DFT results

| Crystal | Space group | Case | Functional | Electron affinity [eV] |
|---|---|---|---|---|
| Ge<sub>2</sub>HfTiO<sub>6</sub> | R3m, No. 160 | (11-20) surface plane, film 8.4 angstroms in thickness | DFT (PBEsol) | 2.8 |